DFT results

Within r²SCAN, Hg3RuF6 (P-31m) is found to have a minimum Ru–F interatomic distance of 1.88 angstrom, a minimum Hg–F interatomic distance of 2.94 angstrom and a shortest Hg–Hg bond length of 2.95 angstrom.
Within r2SCAN+rVV10, K$_3$Se$_2$S (P-62m) is found to have a Se-site V$_{zz}$ of 62.6 ×10²¹ V/m², a Se quadrupolar asymmetry parameter η$_Q$ of 0.00, a S-site V$_{zz}$ of 28.3 ×10²¹ V/m², a S quadrupolar asymmetry parameter η$_Q$ of 0.00, a modulus of the sulfur nuclear quadrupole coupling e²Qq/h of 47.5 MHz and a frequency of the uppermost S NQR line of 23.8 MHz.
VOF3 (P41) was studied in r²SCAN, where its V-site V$_{zz}$ equals -3.83 ×10²¹ V/m², its V quadrupolar asymmetry parameter η$_Q$ equals 0.73, its modulus of the vanadium nuclear quadrupole coupling e²Qq/h equals 4.81 MHz, its frequency of the uppermost V NQR line equals 0.972 MHz, its O-site V$_{zz}$ equals -2.22 ×10²¹ V/m² and its O quadrupolar asymmetry parameter η$_Q$ equals 0.84.
Within r²SCAN, La$_2$YbNbO$_6$ (P2$_1$/c) is found to have a net spin moment of 0.10 μB/atom.